DFT results

Calculations on Fe2Si8As3P5 (P1) (P1 order with 58% unlike pairs) with r2SCAN meta-GGA yield an E_f of -0.19 eV atom⁻¹.